{"compound": "polar Pca2_1 HfO2(111) slab between the (0001) faces of two ruthenium electrodes shorted together", "system": "6 cation planes thick, hcp Ru strained to fit the film, abrupt single-domain model, polarization counted from cubic fluorite, with 1 O added for each outermost cation at its top interface, polarized away from the top interface", "method": "LDA on r²SCAN+rVV10 geometries", "remark": "not checked against measurements", "shift in the top-electrode electron injection barrier, referenced to the stoichiometric interface [eV]": 0.75}
{"compound": "a shorted capacitor of polar (Pca21) Hf0.5Zr0.5O2 (111) between Pt(111) electrodes", "system": "6 cation planes thick, ordered alloy, fcc Pt strained to fit the film, abrupt single-domain model, polarization counted from cubic fluorite, with 1/2 H added for each outermost cation at its top interface, polarized away from the top interface", "method": "TASK on r²SCAN+rVV10 geometries", "remark": "not checked against measurements; an electrode reconstructed in the reference capacitor", "shift in the top-electrode electron injection barrier, referenced to the stoichiometric interface [eV]": -0.37}
{"compound": "zero-bias junction of FE Hf0.5Zr0.5O2(001) (Pca2_1) with O-terminated IrO2(100) on both sides", "system": "8 cation planes thick, ordered alloy, rutile IrO2 strained to fit the film, abrupt single-domain model, polarization counted from cubic fluorite, with 1/2 O removed for each outermost cation at its top interface, polarized toward the top interface", "method": "RPBE on r²SCAN+rVV10 geometries", "remark": "not checked against measurements; an electrode reconstructed; the film became distorted at an interface; the reference film became distorted at an interface", "shift in the top-electrode electron injection barrier, referenced to the stoichiometric interface [eV]": -0.02}
{"compound": "polar Pca2_1 Hf0.5Zr0.5O2(001) slab between the (110) faces of two tungsten electrodes shorted together", "system": "t = 8 cation layers, cation-ordered, W (bcc) strained to lattice-match the film, abrupt monodomain model, P = 0 for cubic fluorite, upper interface with Sc on every outermost cation site and 1/2 V_O per site, P down (away from the upper interface)", "method": "LDA on r²SCAN+rVV10 geometries", "remark": "not checked against measurements", "shift in the top-electrode electron injection barrier, referenced to the stoichiometric interface [eV]": 0.77}
{"compound": "Pt(001)/P4mm-BaTiO3(001)/Pt(001) junction in short circuit", "system": "17 cation planes, BaO-terminated, fcc Pt strained to the film, abrupt single-domain model, Ca in place of all the outermost cations at the top interface, polarized away from the top interface", "method": "r²SCAN+rVV10", "remark": "not checked against measurements", "shift in the top-electrode electron injection barrier, referenced to the stoichiometric interface [eV]": 0.30}
{"compound": "a shorted capacitor of polar (Pca21) Hf0.5Zr0.5O2 (111) between Ru(0001) electrodes", "system": "6 cation planes thick, ordered alloy, hcp Ru strained to fit the film, abrupt single-domain model, polarization counted from cubic fluorite, with Mg in place of all the outermost cations and 1 O removed for each outermost cation at its top interface, polarized toward the top interface", "method": "RPBE on r²SCAN+rVV10 geometries", "remark": "not checked against measurements", "shift in the top-electrode electron injection barrier, referenced to the stoichiometric interface [eV]": 0.28}
{"compound": "polar Pca2_1 Hf0.5Zr0.5O2(001) slab between the (110) faces of two molybdenum electrodes shorted together", "system": "8 cation planes thick, ordered alloy, bcc Mo strained to fit the film, single domain, polarization counted from cubic fluorite, with In in place of all the outermost cations and 1/2 O removed for each outermost cation at its top interface, polarized toward the top interface", "method": "RPBE on r²SCAN+rVV10 geometries", "remark": "not checked against measurements; an interface reacted", "shift in the top-electrode electron injection barrier, referenced to the stoichiometric interface [eV]": 0.77}